{"formula": "orthorhombic Ta2O5", "sg": "Pmmn, no. 59", "xc": "PBE", "relative energy vs. the I4/mmm polymorph [meV per atom]": -108.3}
{"formula": "orthorhombic NaSn2", "sg": "Fmmm, no. 69", "xc": "PW91", "remark": "doubtful: it includes the strain energy of another functional's geometry", "relative energy vs. the I4/mmm polymorph [meV per atom]": 8.56}
{"formula": "bcc Pd", "xc": "GFN1-xTB (tight binding)", "relative energy vs. the I4/mmm polymorph [meV per atom]": 2.23}